{"formula": "V5Si3B", "sg": "P6_3/mcm, no. 193", "xc": "r²SCAN", "volume [Å³/atom]": 11.9}
{"formula": "ScZrN2", "sg": "R-3m, no. 166", "xc": "r²SCAN", "energy of formation [eV/atom]": -2.10}
{"formula": "Ag3TaTe4", "sg": "P-43m", "xc": "r2SCAN+rVV10", "bulk modulus [GPa]": 22}
{"formula": "NaLaRh2O6", "sg": "Pmn2_1, no. 31", "case": "(211) facet", "xc": "r²SCAN", "surface energy [J/m2]": 1.34}